| Compound | Case | Theory | Result |
|---|---|---|---|
| gaseous ClOF | name: fluorooxochlorine | ωB97M-V//ωB97X-D3(BJ) | F 2p weight in the excess-electron MO of the relaxed anion 41 %; Cl 3p weight in the excess-electron MO of the relaxed anion 33 %; O 2p weight in the excess-electron MO of the relaxed anion 25 %; rms radius of the added electron's orbital at the anion equilibrium geometry 1.8 angstrom |
| gaseous XeF3 | name: xenon trifluoride | ωB97M-V//ωB97X-D3(BJ) | F 2p weight in the excess-electron MO of the relaxed anion 79 %; Xe 5p weight in the excess-electron MO of the relaxed anion 18 %; rms radius of the added electron's orbital at the anion equilibrium geometry 1.6 angstrom |
| gaseous AsF5 | name: arsenic pentafluoride | ωB97M-V//ωB97X-D3(BJ) | F 2p weight in the excess-electron MO of the relaxed anion 46 %; As 4s weight in the excess-electron MO of the relaxed anion 30 %; As 4p weight in the excess-electron MO of the relaxed anion 18 %; portion of the geometry-optimised anion's extra-electron orbital falling outside the shells occupied in the free atoms 4 %; rms radius of the added electron's orbital at the anion equilibrium geometry 1.7 angstrom |